Computed values

We ran one-shot HSE06 on r²SCAN+rVV10 orbitals and geometries on a freestanding (111)-oriented HfO<sub>2</sub> thin film 5 cation layers thick, cut from the ferroelectric orthorhombic Pca2_1 phase (c as polar axis, positive polar surface functionalized with OH⁻ and negative one with H⁺, areal density 2 per 45 Å² each) (remark: this method missed its lab check; sensitive to the arrangement of H; the k-mesh can miss a band edge) and found that its ionization energy from the bulk VBM at the positive polar surface is 6.38 eV and its IE from the bulk valence band edge (P⁻ face) is 6.31 eV.
We ran one-shot HSE06 on r²SCAN+rVV10 orbitals and geometries on a vacuum-separated ZrO<sub>2</sub> (101) slab containing 5 cation planes and constructed from the tetragonal structure (space group P42/nmc) (top and bottom surfaces each with 3 HCl added per 45 Å², Miller indices of the 3.6 × 3.6 × 5.2 Å cell) (remark: this method missed its lab check; sensitive to the arrangement of H; the k-mesh can miss a band edge) and found that its ionization energy (IE) from the bulk VBM to the mean vacuum level of the two faces is 9.18 eV.
When an m-Hf<sub>0.5</sub>Zr<sub>0.5</sub>O<sub>2</sub> (111) slab in vacuum (P21/c, 8 cation layers) (alternating Hf and Zr planes, 4 H<sub>2</sub>O adsorbed per 49 Å² cell on each surface) is calculated with one-shot HSE06 on r²SCAN+rVV10 orbitals and geometries (remark: not checked against measurements; sensitive to the arrangement of H; the k-mesh can miss a band edge), the ionization energy of the surface with the higher vacuum level is 7.17 eV, the E<sub>vac</sub> − E<sub>VBM</sub> at the surface with the lower E<sub>vac</sub> is 7.03 eV, the depth of the conduction band minimum below the higher of the two surface vacuum levels is 1.66 eV, the depth of the conduction band minimum below the lower of the two surface vacuum levels is 1.53 eV and the computed bandgap energy (counting any surface states) is 5.50 eV.